DFT results

According to anisotropic Eliashberg theory in r2SCAN, the Cu-Al compound Cu2Al (space group Cmcm, #63) has a superconducting temperature by anisotropic Eliashberg theory in r2SCAN of 0.0 K.

According to r2SCAN+rVV10, the lanthanum yttrium sulfide LaY3S6 (space group P21/m, #11) has a density of 4.16 g/cm³, an energy above competing phases of -9 meV/atom and a cohesive energy of 6.05 eV/atom.